Calculated properties

## Nb3SnSe2S6, sheet, +1.5% biaxial strain in its plane
DFT-PBE results
energy relative to the unstrained cell: 3.704 meV/atom
mean in-plane stress, positive in tension: 1.096 N/m

## Ti2MoIrSi4 (Pm), -3% biaxial strain in the (001) plane
DFT-PBE results
remark: doubtful: the average over energy may be far from the value at the Fermi level itself, and can even change the other way
density of states within about 0.2 eV of the Fermi level: 0.491 states/eV per atom

## trigonal MgZn₂S₂Se (P3m1)
WC results
calculated smallest direct gap: 1.448 eV

## rhombohedral La₅YO₉ (R3)
DFT-PBE results
lattice constant a: 6.748 Å
lattice constant c: 18.41 Å
density: 6.363 g/cm³
mean distance to the nearest neighbour: 2.379 Å
shortest distance from La to its first shell of neighbours: 2.352 Å
longest distance from La to its first shell of neighbours: 2.757 Å